First-principles data

AlGa3N3P (#160), As-for-N substitution, 16.7% As by HISS → theoretical largest energy gap near the Fermi level 0.397 eV, theoretical energy separation between the highest filled and lowest empty states 0.397 eV
CuPtScMg (#216), Pd-for-Pt substitution, 1 in 8 by HSE → substitution energy E_sub 0.69 eV
LaPdZn (Pnma), Ga substituting for Zn, 1 in 8 by r²SCAN+SOC → DOS near E_F (about ±0.4 eV) 0.615 states/eV per atom
VNiGa2 (P4/mmm) by GGA-PBEsol → V/N 12.8 Å3/atom